Q: What does rev-vdW-DF2//r²SCAN+rVV10 give for the reaction O-H* + MoO2Cl2 → O-MoO2Cl* + HCl at a full inhibitor layer of methanesulfonic acid (bound by MeSO3H + OH* → CH3SO3* + H2O; 3.4 per nm²), less one molecule per cell, on amorphous SiO2 with 4.1×10¹⁴ OH/cm² (1.45 nm² cell) (remark: not checked against measurements; one patch of a glass that a learned potential made; the slab has a lower form)?
A: The ΔETS (vs. separated reactants) is 0.49 eV, the ETS − EIS, with the adsorbed state as initial state (IS) is 1.08 eV, the reaction energy to the adsorbed products, relative to the separated reactants is 0.48 eV and the reaction energy from the separated reactants to the separated products is 0.09 eV.

Task: estimate the rev-vdW-DF2 on r²SCAN+rVV10 geometries result for the reaction Si-CH3 + CH3OH → Si-OCH3 + CH4 of one molecule with one Si-CH3 bond in amorphous organosilicate dielectric (SiCOH) averaging 0.67 methyl groups per silicon atom (simulated as Si27C18O45H54) (at one 1.85 Å bond picked as typical, with the attacked Si bonded to 3 O and 1 C, and the leaving C to 3 H and 1 Si at angles of 111°, 111° and 111° to the bond) (remark: barely checked against measurements; the glass is a bond-switching model; probably about 0.2 eV too low, to judge by coupled cluster on molecules).
Answer: barrier height ΔE‡ relative to the infinitely separated molecule and glass 1.78 eV and activation barrier ΔE‡ referenced to the molecule's most stable precursor state at the bond 2.12 eV

Task: estimate the r²SCAN+rVV10 result for the reaction O-[C3H9Si]* + AlMe2(OiPr) → O-AlMe(OiPr)* + [C3H9Si]Me (AlMe2(OiPr) = isopropoxodimethylaluminium) at a full inhibitor layer of (dimethylamino)trimethylsilane (bound by SiMe3(NMe2) + H* → SiC3H9* + C2H7N; 2.7 per nm²), less one molecule per cell, on amorphous Al2O3 with 7.2×10¹⁴ OH/cm² (1.11 nm² cell) (remark: not checked against measurements; a higher saddle may lie on the way; one patch of a glass that a learned potential made; the slab has a lower form).
Answer: ΔETS (vs. separated reactants) -0.41 eV and ETS − EIS, with the adsorbed state as initial state (IS) 1.99 eV

Q: What does PBE0-D3(BJ) on r²SCAN+rVV10 geometries give for the reaction Si-C + HCl → Si-Cl + H-C of one molecule with one Si-C bond in OSG (SiCOH) with a Si-CH2-Si to Si-O-Si ratio of 1:3 (Si32C16O48H32 cell) (at one 1.86 Å bond picked as typical, with the attacked Si bonded to 2 O and 2 C, and the leaving C to 2 H and 2 Si at angles of 107°, 110° and 115° to the bond) (remark: barely checked against measurements; the glass is a bond-switching model; probably about 0.2 eV too low, to judge by coupled cluster on molecules)?
A: The barrier height ΔE‡ relative to the infinitely separated molecule and glass is 1.86 eV and the activation barrier ΔE‡ referenced to the molecule's most stable precursor state at the bond is 1.80 eV.

Task: estimate the r²SCAN+rVV10 result for the reaction Ru(EtCp)2 → C14H17Ru* + H* (by C-H scission, on the surface's metal atoms; Ru(EtCp)2 = bis(ethylcyclopentadienyl)ruthenium) at a full inhibitor layer of thiophene (bound by thiophene → C4H3S* + ½ H2; 3.9 per nm²), less one molecule per cell, on bare TiN(100) (1.78 nm² cell) (remark: not checked against measurements; from a constrained structure, not a true saddle).
Answer: ΔETS (vs. separated reactants) 0.15 eV, ETS − EIS, with the adsorbed state as initial state (IS) 1.35 eV and ΔETS = ETS(with inhibitor) − ETS(without inhibitor), best site on each surface -0.17 eV

Q: What does ωB97M-V//r²SCAN+rVV10 give for the reaction O-H* + HfCl4 → O-HfCl3* + HCl at a full inhibitor layer of acetylacetone (enol) (bound by Hacac + OH* → C5H7O2* + H2O; 2.0 per nm²), less one molecule per cell, on amorphous TiO2 with 4.1×10¹⁴ OH/cm² (1.46 nm² cell) (remark: not checked against measurements; one patch of a glass that a learned potential made)?
A: The ΔETS (vs. separated reactants) is -0.94 eV, the ETS − EIS, with the adsorbed state as initial state (IS) is 0.96 eV, the ΔETS = ETS(with inhibitor) − ETS(without inhibitor), best site on each surface is 0.50 eV, the reaction energy to the adsorbed products, relative to the separated reactants is -1.58 eV and the reaction energy from the separated reactants to the separated products is -1.14 eV.

Q: What does r²SCAN+rVV10 give for the reaction [C2H5O]* + Mo(NtBu)2(NMe2)2 → NMe2* + [C2H5O]Mo(NtBu)2(NMe2) (Mo(NtBu)2(NMe2)2 = bis(tert-butylimido)bis(dimethylamido)molybdenum) at a full inhibitor layer of ethanol (bound by EtOH → C2H5O* + ½ H2; 5.9 per nm²), less one molecule per cell, on clean molybdenum (110) surface (1.54 nm² cell) (remark: not checked against measurements; a lower path may exist; an unconfirmed saddle; the reference layer relaxed to a lower form)?
A: The ΔETS (vs. separated reactants) is 1.96 eV and the ETS − EIS, with the adsorbed state as initial state (IS) is 2.72 eV.

Task: estimate the r²SCAN+rVV10 result for the reaction O-H* + Hf(OtBu)4 → O-Hf(OtBu)3* + tBuOH (Hf(OtBu)4 = tetrakis(tert-butoxo)hafnium) at a full inhibitor layer of butanethiol (bound by BuSH + OH* → C4H9S* + H2O; 3.3 per nm²) on amorphous HfO2 with 6.7×10¹⁴ OH/cm² (1.19 nm² cell) (remark: not checked against measurements; a surface atom is drawn up, over an unknown barrier; an unconfirmed saddle; one patch of a glass that a learned potential made).
Answer: ΔETS (vs. separated reactants) 0.46 eV and ΔETS = ETS(with inhibitor) − ETS(without inhibitor), best site on each surface 2.54 eV

Q: What does r²SCAN+rVV10 give for the reaction Ru(tmm)(CO)3 → Ru(tmm)(CO)2* + CO* (Ru(tmm)(CO)3 = tricarbonyl(trimethylenemethane)ruthenium) at a full inhibitor layer of butylamine (bound by BuNH2 → C4H10N* + ½ H2; 6.1 per nm²) on clean copper (111) surface (1.48 nm² cell) (remark: not checked against measurements; a surface atom is drawn up, over an unknown barrier; from a constrained structure, not a true saddle)?
A: The ΔETS (vs. separated reactants) is 4.58 eV, the ETS − EIS, with the adsorbed state as initial state (IS) is 4.89 eV and the ΔETS = ETS(with inhibitor) − ETS(without inhibitor), best site on each surface is 5.33 eV.

Q: What does r²SCAN+rVV10 give for the reaction Si-F + H2 → Si-H + HF of one molecule with one Si-F bond in fluorosilicate glass (SiOF) with 7% F (modelled as Si36F8O68) (at one 1.59 Å bond picked as typical, with the attacked Si bonded to 1 F and 3 O, and the leaving F to 1 Si) (remark: barely checked against measurements; the glass is a bond-switching model; probably about 0.2 eV too low, to judge by coupled cluster on molecules)?
A: The barrier height ΔE‡ relative to the infinitely separated molecule and glass is 2.56 eV and the activation barrier ΔE‡ referenced to the molecule's most stable precursor state at the bond is 2.66 eV.

Task: estimate the optB88-vdW//r²SCAN+rVV10 result for the reaction HfCp2Cl2 → Hf(C5H5)2Cl* + Cl* (HfCp2Cl2 = dichlorobis(cyclopentadienyl)hafnium) at a full inhibitor layer of acetylacetone (enol) (bound by Hacac → C5H7O2* + ½ H2; 2.5 per nm²) on clean ruthenium (0001) surface (1.57 nm² cell) (remark: not checked against measurements; from a constrained structure, not a true saddle; the inhibitors move aside, over an unknown barrier; the top may be a constrained point on the way into the layer).
Answer: ΔETS (vs. separated reactants) -0.25 eV, ETS − EIS, with the adsorbed state as initial state (IS) 0.87 eV and ΔETS = ETS(with inhibitor) − ETS(without inhibitor), best site on each surface 1.28 eV

Task: estimate the rev-vdW-DF2//r²SCAN+rVV10 result for the reaction N-H* + HfCl4 → N-HfCl3* + HCl at a full inhibitor layer of CF3COOH (bound by CF3COOH + NH2* → C2O2F3* + NH3; 3.4 per nm²) on non-crystalline Si3N4 with 4.3 surface NH2 and 4.3 surface NH per square nanometer (1.16 nm² cell) (remark: not checked against measurements; from a constrained structure, not a true saddle; its edge-sharing tetrahedra may be unusually reactive; one patch of a glass that a learned potential made; the slab has a lower form).
Answer: ΔETS (vs. separated reactants) 0.64 eV, ETS − EIS, with the adsorbed state as initial state (IS) 1.32 eV and ΔETS = ETS(with inhibitor) − ETS(without inhibitor), best site on each surface 1.71 eV

Q: What does rev-vdW-DF2//r²SCAN+rVV10 give for the reaction Ru(EtCp)2 → Ru(EtCp)* + EtCp* (Ru(EtCp)2 = bis(ethylcyclopentadienyl)ruthenium) at a full inhibitor layer of acetic acid (bound by AcOH → C2H3O2* + ½ H2; 6.8 per nm²) on clean cobalt (0001) surface (1.47 nm² cell) (remark: not checked against measurements; a structure isn't fully relaxed; a surface atom is drawn up, over an unknown barrier; from a constrained structure, not a true saddle)?
A: The ΔETS (vs. separated reactants) is 4.99 eV, the ETS − EIS, with the adsorbed state as initial state (IS) is 5.56 eV and the ΔETS = ETS(with inhibitor) − ETS(without inhibitor), best site on each surface is 5.37 eV.

Q: What does r²SCAN+rVV10 give for the reaction WCl5 → WCl4* + Cl* at a full inhibitor layer of acetylacetone (enol) (bound by Hacac → C5H7O2* + ½ H2; 2.7 per nm²) on clean tungsten (110) surface (1.48 nm² cell) (remark: not checked against measurements; the top may be a constrained point on the way into the layer)?
A: The ΔETS (vs. separated reactants) is -0.20 eV.

Task: estimate the optB88-vdW//r²SCAN+rVV10 result for the reaction Ru(tmm)(CO)3 → Ru(tmm)(CO)2* + CO (Ru(tmm)(CO)3 = tricarbonyl(trimethylenemethane)ruthenium) at a full inhibitor layer of aniline (bound by aniline + OH* → C6H6N* + H2O; 2.3 per nm²), less one molecule per cell, on hydroxylated monoclinic ZrO2(-111), with 4.5 bridging OH per nm² (1.33 nm² cell) (remark: not checked against measurements; an unconfirmed saddle).
Answer: ΔETS (vs. separated reactants) 0.67 eV, ETS − EIS, with the adsorbed state as initial state (IS) 1.78 eV and ΔETS = ETS(with inhibitor) − ETS(without inhibitor), best site on each surface 0.04 eV

Task: estimate the HSE06-D3(BJ)//r²SCAN+rVV10 result for the reaction O-H* + Ru(tmm)(CO)3 → O-Ru(CO)3(tmm·H)* (Ru(tmm)(CO)3 = tricarbonyl(trimethylenemethane)ruthenium) at a full inhibitor layer of (dimethylamino)trimethylsilane (bound by SiMe3(NMe2) + H* → SiC3H9* + C2H7N; 3.9 per nm²), less one molecule per cell, on amorphous Ta2O5 with 4.7 OH per nm² (1.27 nm² cell) (remark: not checked against measurements; one patch of a glass that a learned potential made; the slab has a lower form).
Answer: ΔETS (vs. separated reactants) 1.38 eV, ETS − EIS, with the adsorbed state as initial state (IS) 1.92 eV, ΔETS = ETS(with inhibitor) − ETS(without inhibitor), best site on each surface 1.24 eV and reaction energy to the adsorbed products, relative to the separated reactants 0.55 eV

Q: What does optB88-vdW//r²SCAN+rVV10 give for the reaction Ru(EtCp)2 → C14H17Ru* + H* (by C-H scission, and then H2O leaves to the gas; Ru(EtCp)2 = bis(ethylcyclopentadienyl)ruthenium) at a full inhibitor layer of bis(dimethylamino)dimethylsilane (bound by SiMe2(NMe2)2 + H* → SiC4H12N* + C2H7N; 1.4 per nm²) on Cu2O(100) surface bearing 5.6 bridging OH groups per nm², representing the native oxide of copper (1.43 nm² cell) (remark: not checked against measurements)?
A: The ΔETS (vs. separated reactants) is 0.62 eV, the ETS − EIS, with the adsorbed state as initial state (IS) is 1.63 eV, the ΔETS = ETS(with inhibitor) − ETS(without inhibitor), best site on each surface is 0.13 eV, the reaction energy to the adsorbed products, relative to the separated reactants is 0.31 eV and the reaction energy from the separated reactants to the separated products is 1.02 eV.

Task: estimate the rev-vdW-DF2 on r²SCAN+rVV10 geometries result for the reaction Si-O + NH3 → Si-NH2 + H-O of one molecule with one Si-O bond in amorphous Si28B6P4O75 (BPSG, 3 B : 2 P : 14 Si) (at one 1.66 Å bond picked for a low transition state, with the attacked Si bonded to 4 O, and the leaving O to 1 P and 1 Si at an angle of 123° to the bond) (remark: barely checked against measurements; the glass is a bond-switching model; other bonds change too; probably about 0.2 eV too low, to judge by coupled cluster on molecules; includes a lasting rearrangement of the glass).
Answer: barrier height ΔE‡ relative to the infinitely separated molecule and glass 0.28 eV

Q: What does r²SCAN on r²SCAN+rVV10 geometries give for the reaction Si-C + CH3OH → Si-OCH3 + H-C of one molecule with one Si-C bond in hydrogenated amorphous silicon carbonitride (SiCN:H) with 39% H (modelled as Si36N22C28H54) (lowest found in a search over such bonds) (remark: barely checked against measurements; the glass is a bond-switching model; probably about 0.2 eV too low, to judge by coupled cluster on molecules)?
A: The barrier height ΔE‡ relative to the infinitely separated molecule and glass is 0.68 eV.